First-principles data

Q: What does HSE06 (relaxed in HSE06) + transition-state theory with r2SCAN prefactors give for interstitial H in amorphous In2O3 (180-atom sample no. 4) (remark: a learned potential made the glass; the activation energy is too high, to judge by measurements)?
A: The log₁₀ Dq (cm² s⁻¹), q = +1, at 100 °C is -18.1, the log₁₀ Dq (cm² s⁻¹), q = +1, at 200 °C is -14.5, the log₁₀ Dq (cm² s⁻¹), q = +1, at 300 °C is -12.2 and the log₁₀ Dq (cm² s⁻¹), q = +1, at 400 °C is -10.5.

Task: estimate the HISS + transition-state theory with r2SCAN prefactors result for O vacancy in amorphous In–Zn–O with a cation ratio In:Zn of 1:1 (162-atom sample no. 6) (remark: a learned potential made the glass; not checked against measurements).
Answer: log₁₀ Dq (cm² s⁻¹), q = +2, at 100 °C -18.1, log₁₀ Dq (cm² s⁻¹), q = +2, at 200 °C -14.7, log₁₀ Dq (cm² s⁻¹), q = +2, at 300 °C -12.5 and log₁₀ Dq (cm² s⁻¹), q = +2, at 400 °C -11.0

Task: estimate the HSE06 + transition-state theory with r2SCAN prefactors result for H interstitial in amorphous Ga-Zn-O (Ga:Zn = 1:1) (mean over samples) (remark: a learned potential made the glass; the activation energy is too high, to judge by measurements).
Answer: log₁₀ Dq (cm² s⁻¹), q = +1, at 100 °C -17.3, log₁₀ Dq (cm² s⁻¹), q = +1, at 200 °C -14.0, log₁₀ Dq (cm² s⁻¹), q = +1, at 300 °C -11.8 and log₁₀ Dq (cm² s⁻¹), q = +1, at 400 °C -10.2

Q: What does HISS + transition-state theory with r2SCAN prefactors give for interstitial H in amorphous InGaZnO4 of low density (5.24 g/cm³) (168-atom sample no. 3) (remark: a learned potential made the glass; the activation energy is too high, to judge by measurements)?
A: The trap-limited defect diffusivity at 100 °C as log10(D in cm²/s), EF at the CBM, trapping in charge state -1 is -21.6, the trap-limited defect diffusivity at 200 °C as log10(D in cm²/s), EF at the CBM, trapping in charge state -1 is -17.3, the trap-limited defect diffusivity at 300 °C as log10(D in cm²/s), EF at the CBM, trapping in charge state -1 is -14.6 and the trap-limited defect diffusivity at 400 °C as log10(D in cm²/s), EF at the CBM, trapping in charge state -1 is -12.6.

Q: What does DD-PBE0 + transition-state theory with r2SCAN prefactors give for V_O in a-In-Ga-Zn-O (In:Ga:Zn = 3:1:2) (168-atom sample no. 2) (remark: a learned potential made the glass; not checked against measurements)?
A: The trap-limited defect diffusivity at 100 °C as log10(D in cm²/s), EF at the CBM, trapping in charge state 0 is -21.3, the trap-limited defect diffusivity at 200 °C as log10(D in cm²/s), EF at the CBM, trapping in charge state 0 is -17.2, the trap-limited defect diffusivity at 300 °C as log10(D in cm²/s), EF at the CBM, trapping in charge state 0 is -14.6 and the trap-limited defect diffusivity at 400 °C as log10(D in cm²/s), EF at the CBM, trapping in charge state 0 is -12.7.

Task: estimate the DD-PBE0 + transition-state theory with r2SCAN prefactors result for interstitial H in amorphous In-Ga oxide (In:Ga = 3:1) (mean over samples) (remark: a learned potential made the glass; the activation energy is too high, to judge by measurements).
Answer: log₁₀ Dq (cm² s⁻¹), q = +1, at 100 °C -18.1, log₁₀ Dq (cm² s⁻¹), q = +1, at 200 °C -14.6, log₁₀ Dq (cm² s⁻¹), q = +1, at 300 °C -12.4 and log₁₀ Dq (cm² s⁻¹), q = +1, at 400 °C -10.8

Q: What does DD-PBE0 + transition-state theory with r2SCAN prefactors give for O vacancy in amorphous Ga–Zn–O with a cation ratio Ga:Zn of 1:2 (156-atom sample no. 7) (remark: a learned potential made the glass; not checked against measurements; the highest saddle's energy is only estimated; corrected for the glass's own relaxation)?
A: The log₁₀ Dq (cm² s⁻¹), q = +2, at 100 °C is -21.2, the log₁₀ Dq (cm² s⁻¹), q = +2, at 200 °C is -16.7, the log₁₀ Dq (cm² s⁻¹), q = +2, at 300 °C is -13.9 and the log₁₀ Dq (cm² s⁻¹), q = +2, at 400 °C is -11.9.

Task: estimate the HSE06 + transition-state theory with r2SCAN prefactors result for an O vacancy in amorphous In-Ga-Zn oxide (In:Ga:Zn = 2:3:1) (174-atom sample no. 6) (remark: a learned potential made the glass; not checked against measurements; a lower path may be missing).
Answer: log₁₀ Dq (cm² s⁻¹), q = +2, at 100 °C -24.8, log₁₀ Dq (cm² s⁻¹), q = +2, at 200 °C -19.9, log₁₀ Dq (cm² s⁻¹), q = +2, at 300 °C -16.7 and log₁₀ Dq (cm² s⁻¹), q = +2, at 400 °C -14.4